Simulation summary

[r2SCAN ΔSCF on r2SCAN+rVV10 geometries] uncovered (111) face of palladium, C atom (in C2H6Al; bonded to 3 H and Al, and to Pd of the surface) of the adsorbed product of the step AlMe3 → AlMe2* + Me*, coverage 0.95 per nm² (remark: not checked against measurements; the product may have lower forms): vacuum-referenced C 1s BE shift (adsorbate-free substrate's work function added) from the vapor-phase AlMe3 value for C with bonds to 3 H and Al = -0.78 eV, initial-state part of the C 1s shift (relative to C bonded to 3 H and Al in gaseous AlMe3, after adding the adsorbate-free surface's work function) = 2.45 eV, final-state (screening) part of the C 1s shift (relative to C bonded to 3 H and Al in gaseous AlMe3, after adding the adsorbate-free surface's work function) = -3.23 eV
[DFT-r2SCAN] near-interfacial O vacancy in the Al₂O₃/GaAs(001) heterostructure (As-terminated substrate), 5.9 Å into the amorphous Al2O3 from interface 1, the upper As-terminated (001) face of GaAs against Al2O3, at a site bonded to 3 Al (remark: one site in one model; shallow levels aren't counted): stable charge state q for EF anywhere in the GaAs band gap = 0.00 e
[LAK with a full core hole on r2SCAN geometries] amorphous InGaO_x (In/Ga = 2/1), O atom (neighbours Ga at 1.98 Å (which has 5 O), In at 2.11 Å (6 O), In at 2.16 Å (6 O), In at 2.19 Å (6 O)), defect-free, quenched sample 5, 1 eV broadening, energy scale calibrated to ZnO's measured peak (remark: such values missed their lab check; a learned potential made the glass): O K-edge absorption onset at a cross section of 0.25 Mb = 532.33 eV, normalized first moment of the O K-edge XAS spectrum over 528–548 eV = 538.52 eV, energy position of peak 1 of 3 in the O K-edge X-ray absorption near-edge structure = 534.2 eV, absorption peak position E_peak at the O K edge (peak 2 of 3) = 538.3 eV, oxygen K-edge NEXAFS peak position (3rd peak out of 3) = 540.3 eV
[DFT-HSE06] HfZrO₄ in Pc, point defect W_Hf, polar orthorhombic phase, Hf and Zr in alternate (001) planes, charge 0, spin 1, about C1 symmetry, nucleus: O with 1 W at 2.04 Å, 1 Hf at 2.13 Å and 1 Zr at 2.16 Å, 2.04 Å from the atom with the most spin: local p-channel spin population (PAW-sphere projection) = 0.018 electrons
[DFT-HSE06] polar Pca2₁ ZrO₂ containing Ho on 18.8% of cation sites together with compensating O-site vacancies on 4.69% of O sites, stress-free, one quasi-random Zr26Ho6O61 cell, single domain, axis 1 the long one and 3 along the polarization as counted from fluorite (remark: not checked against measurements; the polar phase is strongly distorted; a more distorted form of the stress-free polar phase is lower): stiffness coefficient C44 = 66 GPa, stiffness coefficient C55 = 53 GPa, stiffness coefficient C66 = 74 GPa
[RPBE//rev-vdW-DF2] SiH3Cl adsorbed on Si-terminated tetragonal MoSi2(112) precovered with 5.6 I per nm², 1.24 nm² cell (remark: the same calculation in rev-vdW-DF2 missed its lab check on clean surfaces; the surface itself rearranges): surface binding energy of the adsorbate, Eb (negative if bound) = 0.09 eV, change in E_ads with respect to the pristine surface (positive = less strongly bound) = -0.05 eV
[DFT-HSE06] α-Al₂O₃, C_Al–La_Al center, in its lowest form at each charge (remark: its two charges lie on unlike sites or axes; not checked against measurements): (+1/0) thermodynamic transition level above the valence band edge = 4.52 eV, pressure coefficient of the (+1/0) charge transition level with respect to the valence band edge = -1 meV/GPa, pressure coefficient of the (+1/0) transition level relative to the conduction band, as depth below the CBM = 52 meV/GPa
[r2SCAN-D4/SMD//B3LYP-D4] Si–N bond cleavage by H₃PO₄ together with H₃O⁺ in the silicon nitride cluster model Si(NHSiH₃)(NH₂)₂-NHSiH₃ in aqueous solution, 3 further explicit waters, etchant at 1 mol/L, its parts already together, associative path (remark: this method missed its lab check; the change with temperature is unreliable; probably overstates the barrier, as another protonated group would leave first; ωB97M-V's Si-N barriers are far below those from measured etch rates): base-10 logarithm of the per-bond Eyring rate in s⁻¹ at 80 °C and a pre-associated etchant concentration of 1 mol L⁻¹ = 6.8, base-10 logarithm of the per-bond Eyring rate in s⁻¹ at 160 °C and a pre-associated etchant concentration of 1 mol L⁻¹ = 8.1